crystal & symmetry & case & method & remark & work function [eV] \\
\hline
MgCoO3 & R-3 & (0001) surface, 18.0 Å film & r²SCAN+rVV10 & - & 7.2 \\
Sc6SiSe5 (010) & C2/m & d_slab = 17.2 Å & r²SCAN+D3(BJ)-ATM & - & 2.9 \\
Ru4Rh3 (0001) & P6_3/m & d_slab = 10.7 Å & MS-B86bl & - & 5.0 \\
ZrAgAl & - & (001) film, approximately 11 Å thick, indexed in the ordered unit cell, with Hg on the outermost Ag sites & GAM & - & 4.2 \\
Nb2WS5Se & Cm & sheet, 2-layer stack & rVV10 & doubtful & 6.1 \\
LiAg3Ru2O6 (010) & C2/m & d_slab = 4.4 Å & LDA & doubtful & 5.6 \\
Ag4Cu (101) & P4/nmm & d_slab = 11.3 Å & GAM & doubtful & 4.1 \\
Sc2TiRu3Si3 & Amm2 & (010) surface, 11.6 Å film & HSE06 & - & 3.9 \\
LaZrSi (100) & P4/nmm & d_slab = 10.6 Å & GGA-PBEsol & - & 3.2 \\
Ti2NbIn & P4/mmm & (110) surface, 7.1 Å film & r²SCAN & - & 4.4 \\
Sc3Te4 (110) & C2/m & d_slab = 3.9 Å & GGA-PBEsol & - & 4.1 \\
ScIr2Ga4 (0001) & R-3m & d_slab = 6.9 Å & HSE06 & doubtful & 4.1 \\